Simulation summary

- CoNi2RhAl4 (Pmmm): DFT (PBE) density of states N(E) averaged over approximately EF ± 0.2 eV 0.527 states/eV per atom
- WNiCuAl (P4mm), on the lattice of TiNiCuAl: DFT (PBE) density of states N(E) averaged over approximately EF ± 0.2 eV 0.593 states/eV per atom, average Fermi velocity 4.345 10⁵ m/s, direction-averaged Drude plasma frequency 5.250 eV, ωp (basal plane) 5.564 eV, c-axis Drude plasma frequency 4.560 eV, (ρλ)_avg over directions 9.456 10⁻¹⁶ Ω m²
- Hf2Ti3N5 (R-3m): r2SCAN meta-GGA density of states N(E) averaged over approximately EF ± 0.2 eV 0.395 states/eV per atom
- LuInN2 (P4/mmm, #123), with the lattice vectors of LaInN2: r2SCAN meta-GGA density of states N(E) averaged over approximately EF ± 0.2 eV 0.154 states/eV per atom, average Fermi velocity 2.388 10⁵ m/s